DFT results

compound & space group & theory & atomic volume [Å³/atom] \\
\hline
Y$_2$PtSi$_3$ (yttrium platinum silicide) & Fmmm, #69 & r2SCAN & 20 \\
Sc-Cu-Zn compound ScCuZn$_2$ & Fm$\bar{3}$m, #225 & r2SCAN & 15 \\
HgO$_4$Rb$_2$Te & I$\bar{4}$, #82 & r2SCAN+rVV10 & 25 \\
La-Ni-Al compound La$_{11}$Ni$_4$Al$_9$ & Cmmm, #65 & r2SCAN & 25 \\
C$_{11}$H$_{14}$N$_2$OS & P$\bar{1}$, #2 & r2SCAN+rVV10 & 9 \\
ScHf & R-3m & r2SCAN & 24 \\
TlLu$_2$CuS$_4$ (thallium lutetium copper sulfide) & Cmcm, #63 & r2SCAN & 22 \\
Ti$_6$AuC$_4$ (titanium gold carbide) & Cmcm, #63 & r2SCAN & 12 \\